First-principles data

Compound & Symmetry & Functional & Remark & Net moment [μB/atom] \\
\hline
NbMoO2 & Pmn2_1 & DFT (r2SCAN) & the magnetic order is undecided & 0.18 \\
Mn2Ir2Al & I4/mmm & DFT (r2SCAN) & - & 0.00 \\
GaSi & C222_1 & DFT (r2SCAN) & - & 0.00 \\
Y2ScNi2Bi5 & I-42d & r²SCAN+rVV10 & - & 0.00 \\
RhNb2O7 & C2/c & r²SCAN+rVV10 & - & 0.00 \\
Ge2TcO6 & Pbcn & hybrid DFT (HSE06) & - & 0.00 \\
FePd6Ag & Fm-3m & DFT (r2SCAN) & - & 0.66 \\
Sr5V6O18 & Pmmm & DFT (r2SCAN) & - & 0.00 \\